At the WC level, the (100) surface plane of Au3Sn4 (space group C2/m) (7.5 Å thick) shows a density of states within about 0.2 eV of the Fermi level of 0.511 states/eV per atom.

According to HSE06, the (110) surface plane of TiIrPdCu (space group F-43m) (10.7 Å thick) has a density of states within about 0.2 eV of the Fermi level of 0.320 states/eV per atom.